Computed values

Q: What does PBEsol ΔSCF on r2SCAN+rVV10 geometries give for a surface Hf atom (bonded to 7 O; 1.9 Å below the adsorbate-free surface's top heavy atom) beside reacted F2 (split into 2 × F (on Hf)) on hydroxylated monoclinic HfO2(-111), with 2.3 terminal OH and 2.3 bridging OH per nm² (coverage 0.76 per nm²) (remark: its lab check passed, but had no case like this; its calibration, in a metal, may not carry over; other products may be lower; less sure for a transition metal in a compound)?
A: The Hf 4f7/2 binding energy (referenced to the vacuum level of the adsorbate-free surface, calibrated to one measured line) is 21.23 eV.

Task: estimate the PBEsol ΔSCF on r2SCAN+rVV10 geometries result for a Hf atom (in C10H25HfN2O; bonded to O and 2 N, and to 2 O of the surface) of the adsorbed product of the step O-Hf(NEtMe)3* + tBuOH → O-Hf(NEtMe)2(OtBu)* + HNEtMe (earlier: Hf(NEtMe)4 binds at O-H and loses NEtMe as HNEtMe) on α-cristobalite SiO2(101) with 4.9 single silanols per nm² (coverage 0.61 per nm²) (remark: its lab check passed, but had no case like this; its calibration, in a metal, may not carry over; the product may have lower forms; less sure for a transition metal in a compound).
Answer: Hf 4f7/2 binding energy (referenced to the vacuum level of the adsorbate-free surface, calibrated to one measured line) 20.79 eV